Computed values

1. SbSe2 (P-3m1): r2SCAN+rVV10 (remark: doubtful: it includes the strain energy of another functional's geometry) energy relative to the C2/m structure 54.58 meV/atom
2. Ru-Co-Ag-Al compound RuCoAg2Al6 (P3m1, #156): SevenNet-0 (machine-learned potential) lowest optical phonon at the zone centre (negative if imaginary) 56.85 cm⁻¹
3. manganese gallium germanide (Mn6GaGe) (P4/mmm, #123), +1% biaxial strain in the (100) plane: HSEsol (remark: doubtful) volume 15.7 Å³/atom
4. Ba2SrPbS4 (P2/m), on the lattice of Ba2SrCaS4: HSE theoretical band gap 2.88 eV
5. zinc tin sulfide (ZnSnS) (P21/m, #11): GGA-PBEsol bulk modulus 43 GPa
6. Mo-Fe compound Mo4Fe (I4/m, #87): AM05+SOC magnetic moment 0.48 μB/atom
7. Rb2GeBr2I2 (I4/mmm, #139), +1% biaxial strain in the (001) plane: LAK volume 40.9 Å³/atom
8. beryllium telluride (BeTe) (F-43m, #216), +1.2% uniaxial strain along [110]: HSE electron effective mass 0.35 m_e
9. Nb5Ta4Co (P4/mmm), on the lattice of Nb5Mo4Co: r²SCAN mean distance to the nearest neighbour 2.743 Å, mean distance from the Ta site to its first shell of neighbours 2.896 Å
10. Pb3WO6 (Fm-3m), at 1.5 GPa: PET-OMAD-S (machine-learned potential) volume 15.5 Å³/atom
11. Cu-Co-Ni compound Cu3Co4Ni5 (Pmm2, #25), at 5 GPa: GGA-PBEsol volume 10.4 Å³/atom
12. Pu3Pb (P4mm): r²SCAN formation energy -0.46 eV/atom
13. Sr2La2CuAgO8 (Amm2): MACE-MPA-0 (machine-learned potential) formation energy -2.25 eV/atom
14. monoclinic TaBiBa2O6, +0.75% uniaxial strain along [001]: GW (G0W0@HSE06) onset of strong absorption (10 per μm) 4.475 eV, reflectance at 589 nm 14.39 %, refractive index at 589 nm 2.223, extinction coefficient at 589 nm 0.000, refractive index at 193 nm 2.802, extinction coefficient at 193 nm 1.280
15. Nb10Pb7 (P-31m), -0.8% biaxial strain in the (0001) plane: HISS theoretical band gap 0.00 eV
16. titanium manganese telluride (TiMn2Te6) (C2/m, #12): HSE largest spin moment on one atom 3.822 μB
17. VSe2 (R3m), at 0.5 GPa: vdW-DF-cx volume 19.5 Å³/atom
18. Y-Fe-Au compound Y2FeAu (P4/mmm, #123), +1.5% biaxial strain in the (001) plane: HSE density of states within about 0.2 eV of the Fermi level 0.430 states/eV per atom, spin polarisation near the Fermi level 23.06 %, largest spin moment on one atom 2.762 μB
19. Al2MgGeO6 (R-3, #148): HSE06+BSE binding energy of the lowest direct exciton 0.667 eV, energy of the lowest bright exciton 6.195 eV, onset of strong absorption (10 per μm) 6.014 eV, reflectance at 589 nm 8.366 %, refractive index at 589 nm 1.814
20. Mg3S2Se (P63mc, #186), at 2 GPa: GW (G0W0@r2SCAN) onset of strong absorption (10 per μm) 6.263 eV, reflectance at 589 nm 10.83 %, refractive index at 589 nm 1.981, extinction coefficient at 589 nm 0.000, refractive index at 193 nm 2.951, extinction coefficient at 193 nm 0.249
21. tin platinum oxide (SnPtO4) (P2/m, #10): GW (G0W0@r2SCAN) theoretical band gap 1.56 eV
22. potassium silver arsenide (K5AgAs2) (R-3m, #166), on the lattice of Rb5AgAs2: HSE electron effective mass 0.17 m_e
23. β-TeO3, -0.8% uniaxial strain along [0001]: HSE theoretical smallest direct gap 3.065 eV, hole mass (harmonic mean over directions) 3.784 m_e, energy relative to the unstrained cell 0.522 meV/atom, uniaxial stress, positive in tension -1.768 GPa
24. copper bismuth scandium selenide (Cu2BiScSe4) (I-42m, #121): GGA-PBEsol electron effective mass 1.94 m_e
25. TiTaFeCo (F-43m), -3% biaxial strain in the (001) plane, other dimensions held: DFT-LDA (remark: doubtful) magnetocrystalline anisotropy (positive for an easy axis) -0.008 meV/atom, magnetocrystalline anisotropy per volume (positive for an easy axis) -0.106 MJ/m³, orbital moment of the most magnetic element 0.017 μB, energy relative to the unstrained cell 35.66 meV/atom, mean in-plane stress, positive in tension -15.72 GPa
26. beryllium magnesium telluride (BeMg2Te3) (Cmc21, #36): GGA-PBEsol static dielectric constant 8.6
27. TaPd6Ni2 (C2/m): GGA-PBEsol volume 13.9 Å³/atom
28. Cr-Ga compound CrGa12 (Im-3, #204): r²SCAN (remark: doubtful) formation energy 0.04 eV/atom
29. Co2Pt2Ni3 (Cm): r2SCAN+rVV10 (remark: doubtful: it includes the strain energy of another functional's geometry) formation energy -0.09 eV/atom
30. MgZrPd2 (P63/mmc): r2SCAN+SOC theoretical band gap 0.00 eV
31. yttrium cobalt aluminum boride (Y2Co6Al3B) (P-6m2, #187), on the lattice of Y2Ir6Al3B: DFT-LDA density of states within about 0.4 eV of the Fermi level 1.267 states/eV per atom, largest spin moment on one atom 0.000 μB
32. Ar (R-3m, #166): r2SCAN+D3(BJ) shear modulus (Hill average) 1.90 GPa, Young's modulus (Hill average) 4.74 GPa, energy relative to the fcc structure 0.00 meV/atom, Poisson's ratio (Hill average) 0.249 [observed: Ar (solid, Fm-3m): shear modulus 1 GPa (76.8 K, Hill average of single-crystal elastic constants), Young's modulus 2.6 GPa (76.8 K, Hill average of single-crystal elastic constants), Poisson's ratio 0.25 (0 K, sonic)]